Computed values

With a collision-limit estimate on PBE0-D3(BJ) with Lindemann falloff, we obtain for the gas-phase reaction HfF4 → HfF3 + F (remark: not checked against measurements) a log10 of the upper-bound first-order rate constant (s⁻¹) at 300 °C under 100 Pa of N2 of -41.6. With a collision-limit estimate on ωB97M(2)//PBE0-D3(BJ) with Lindemann falloff, we obtain for the gas-phase reaction cyclo[CH(CH2CH3)CH2CH2CH2CH2CH2] → cyclo[CH2CH2CH2CH2CH2CH] + C2H5 (remark: not checked against measurements) a log10 of the upper-bound first-order rate constant (s⁻¹) at 300 °C under 100 Pa of N2 of -13.2. With a collision-limit estimate on r²SCAN-D4//PBE0-D3(BJ) with Lindemann falloff, we obtain for the gas-phase reaction Zn(N(CH3)2)(C2H5) → Zn(N(CH3)2) + C2H5 (remark: not checked against measurements) a log10 of the upper-bound first-order rate constant (s⁻¹) at 300 °C under 100 Pa of N2 of -4.8. With a collision-limit estimate on ωB97M-V//PBE0-D3(BJ) with Lindemann falloff, we obtain for the gas-phase reaction CH3C(O)CHCO → CH3C(CH)O + CO (remark: not checked against measurements; a ground state's spin is unsure; the products need a change of spin) a log10 of the upper-bound first-order rate constant (s⁻¹) at 300 °C under 100 Pa of N2 of -10.6. With a collision-limit estimate on ωB97M(2)//PBE0-D3(BJ) with Lindemann falloff, we obtain for the gas-phase reaction Al(C2H5)2(CH3) → Al(C2H5)(CH2)(CH3) + CH3 (remark: not checked against measurements) a log10 of the upper-bound first-order rate constant (s⁻¹) at 300 °C under 100 Pa of N2 of -12.6. Calculations on the gas-phase reaction Al(CH3CH(CH2)CH3)I2 → Al(CH3CHCH2)I2 + CH3 with a collision-limit estimate on ωB97M(2)//PBE0-D3(BJ) with Lindemann falloff (remark: not checked against measurements) yield a log10 of the upper-bound first-order rate constant (s⁻¹) at 300 °C under 100 Pa of N2 of -11.6. Calculations on the gas-phase reaction WOF4 → WF4 + O with a collision-limit estimate on ωB97M(2)//PBE0-D3(BJ) with Lindemann falloff (remark: not checked against measurements; the products need a change of spin) yield a log10 of the upper-bound first-order rate constant (s⁻¹) at 300 °C under 100 Pa of N2 of -45.5. Calculations on the gas-phase reaction SiCl3OCH(CH3)2 → SiCl3OC(CH3)2 + H with a collision-limit estimate on PBE0-D3(BJ) with Lindemann falloff (remark: not checked against measurements) yield a log10 of the upper-bound first-order rate constant (s⁻¹) at 300 °C under 100 Pa of N2 of -17.4. With a collision-limit estimate on ωB97M-V//PBE0-D3(BJ) with Lindemann falloff, we obtain for the gas-phase reaction Hf(CH3)2Cp2 → Hf(CH3)2Cp + Cp (remark: not checked against measurements) a log10 of the upper-bound first-order rate constant (s⁻¹) at 300 °C under 100 Pa of N2 of -18.2. Calculations on the gas-phase reaction H2 → 2 H with a collision-limit estimate on PBE0-D3(BJ) with Lindemann falloff (remark: not checked against measurements) yield a log10 of the upper-bound first-order rate constant (s⁻¹) at 300 °C under 100 Pa of N2 of -30.1. With a collision-limit estimate on ωB97M(2)//PBE0-D3(BJ) with Lindemann falloff, we obtain for the gas-phase reaction CH3CH(CH3)NCHCHNC(CH2)CH3 → CH3CHNCHCHNC(CH2)CH3 + CH3 (remark: not checked against measurements) a log10 of the upper-bound first-order rate constant (s⁻¹) at 300 °C under 100 Pa of N2 of -8.9. With a collision-limit estimate on CCSD(T)//PBE0-D3(BJ) with Lindemann falloff, we obtain for the gas-phase reaction Al(C2H5)2I → Al(C2H5)I + C2H5 (remark: not checked against measurements) a log10 of the upper-bound first-order rate constant (s⁻¹) at 300 °C under 100 Pa of N2 of -8.3. Calculations on the gas-phase reaction WO2Cl → WOCl + O with a collision-limit estimate on ωB97M(2)//PBE0-D3(BJ) with Lindemann falloff (remark: not checked against measurements) yield a log10 of the upper-bound first-order rate constant (s⁻¹) at 300 °C under 100 Pa of N2 of -48.7. With a collision-limit estimate on ωB97M-V//PBE0-D3(BJ) with Lindemann falloff, we obtain for the gas-phase reaction CH3C(O)CHCCH2 → CH3CO + CH2CCH (remark: not checked against measurements) a log10 of the upper-bound first-order rate constant (s⁻¹) at 300 °C under 100 Pa of N2 of -9.6. With a collision-limit estimate on CCSD(T)//PBE0-D3(BJ) with Lindemann falloff, we obtain for the gas-phase reaction CH3C(O)CHO → CH3CO + HCO (remark: not checked against measurements) a log10 of the upper-bound first-order rate constant (s⁻¹) at 300 °C under 100 Pa of N2 of -9.1. With a collision-limit estimate on r²SCAN-D4//PBE0-D3(BJ) with Lindemann falloff, we obtain for the gas-phase reaction RuOF4 → RuOF3 + F (remark: not checked against measurements) a log10 of the upper-bound first-order rate constant (s⁻¹) at 300 °C under 100 Pa of N2 of -12.1.